When a (11-26) slab of Al2 Ge1 Ni1 O6 (R3) is calculated with r²SCAN+U, the surface formation energy is 1.82 J/m^2.
We ran DFT-r2SCAN on a (1 0 1) slab of Ca1 Li3 N4 P1 Sr1 (P21) and found that its surface formation energy is 0.89 J/m^2.
When the (001) surface of Ba2WO3F4 (Cc) is calculated with r²SCAN+rVV10, the surface formation energy is 0.61 J/m^2.
We ran DFT-r2SCAN on a (0 1 0) slab of Ag1 Lu1 S2 (Pnma) and found that its surface formation energy is 0.65 J/m^2.
When the (11-2) surface of CsW3S7 (C2) is calculated with r²SCAN+rVV10 (remark: may be polar), the surface formation energy is 0.78 J/m^2.
When a (1 3 0) slab of Mo4 Ta1 V1 (Cmmm) is calculated with DFT-r2SCAN, the surface formation energy is 3.22 J/m^2.
When a (3 3 1) slab of Be1 Li1 Sb1 (F-43m) is calculated with r²SCAN+rVV10, the surface formation energy is 0.95 J/m^2.
We ran DFT-r2SCAN on a (1 1 1) slab of As1 Ni2 (P4/nmm) (nonmagnetic calculation) and found that its surface formation energy is 0.94 J/m^2.
When a (01-13) slab of Hg1 O4 Si2 (P3m1) is calculated with DFT-r2SCAN (remark: perhaps lowered by a distortion), the surface formation energy is 0.68 J/m^2.
When the (112) surface of BaPbS4 (I4) is calculated with DFT-r2SCAN, the surface formation energy is 0.36 J/m^2.
We ran DFT-r2SCAN on a (10-10) slab of C2 Si1 Ta3 (P63/mmc) and found that its surface formation energy is 1.74 J/m^2.
When a (0 1 1) slab of Fe5 Ge1 Si2 (Cmcm) is calculated with DFT-r2SCAN, the surface formation energy is 1.71 J/m^2.
When a (2 0 1) slab of Au1 N2 Re1 (P42/mmc) is calculated with DFT-r2SCAN, the surface formation energy is 0.40 J/m^2.
When a (1 0 0) slab of N4 Sc1 W2 (Pnnm) is calculated with DFT-r2SCAN, the surface formation energy is 1.79 J/m^2.
When the (211) surface of Y4PdGa12 (Im-3m) is calculated with DFT-r2SCAN, the surface formation energy is 1.21 J/m^2.
When a (0 0 1) slab of Bi1 K3 O1 (C2/m) is calculated with r²SCAN+rVV10, the surface formation energy is 0.19 J/m^2.
We ran DFT-r2SCAN on a (1 0 1) slab of ZnB2O4 (zinc metaborate) (I-4) (remark: may be polar) and found that its surface formation energy is 1.33 J/m^2.
When a (1 1 -2) slab of Hg1 O2 Sc1 (P2/m) is calculated with DFT-r2SCAN, the surface formation energy is 0.55 J/m^2.
When a (5 1 -2) slab of Ag1 Al1 Cd1 Te3 (Cm) is calculated with r²SCAN+rVV10, the surface formation energy is 0.40 J/m^2.
We ran DFT-r2SCAN on the (102) surface of SrCa2Ni3Ir3 (P2) (no spin) and found that its surface formation energy is 1.45 J/m^2.
When a (0 1 1) slab of anticotunnite lithia is calculated with DFT-r2SCAN, the surface formation energy is 0.83 J/m^2.
When a (4 0 1) slab of Hf2 Re6 Y1 (Cmcm) is calculated with DFT-r2SCAN, the surface formation energy is 2.97 J/m^2.
When a (0001) slab of Se1 Te2 (P63mc) is calculated with r²SCAN+rVV10, the surface formation energy is 0.19 J/m^2.
When a (1 1 0) slab of Mg1 O4 Ti1 Zn1 (P4122) is calculated with DFT-r2SCAN, the surface formation energy is 1.20 J/m^2.
We ran r²SCAN+U+rVV10 on the (111) surface of CaCu3O4 (Pm-3n) and found that its surface formation energy is 1.55 J/m^2.
When the (100) surface of KAl(CN2)2 (P-4n2) is calculated with DFT-r2SCAN, the surface formation energy is 0.47 J/m^2.
We ran DFT-r2SCAN on a (0 1 0) slab of Se1 Si5 Zr4 (Cmcm) and found that its surface formation energy is 0.27 J/m^2.
We ran r²SCAN+rVV10 on a (1 1 1) slab of Ga1 Ir2 Sb1 Ta2 (I-42d) (remark: may be polar) and found that its surface formation energy is 2.55 J/m^2.
We ran r²SCAN+rVV10 on a (1 3 1) slab of Pb6 S5 (C2/m) and found that its surface formation energy is 0.34 J/m^2.
When a (1 1 0) slab of Li2 Mg1 Se4 Si1 (I-4) is calculated with DFT-r2SCAN, the surface formation energy is 0.56 J/m^2.
When the (20-21) surface of K2Ca3Pt9P7 (P-6) is calculated with r²SCAN+rVV10 (remark: perhaps lowered by a distortion), the surface formation energy is 0.86 J/m^2.
When a (0 0 1) slab of Al1 Co1 Ga2 (Cmcm) is calculated with DFT-r2SCAN, the surface formation energy is 1.41 J/m^2.